[r2SCAN+rVV10] PbCeI6 [C2/c, no. 15]: mean Bader basin volume V_Bader of Pb = 26.3 Å³, mean Bader basin volume V_Bader of Ce = 20.4 Å³, mean Bader basin volume V_Bader of I = 50.8 Å³
[r2SCAN+rVV10] C20H20Br4O8 [P-1]: mean Bader basin volume V_Bader of C = 8.5 Å³, mean Bader basin volume V_Bader of H = 5.9 Å³, mean Bader basin volume V_Bader of O = 15.8 Å³, mean Bader basin volume V_Bader of Br = 36.9 Å³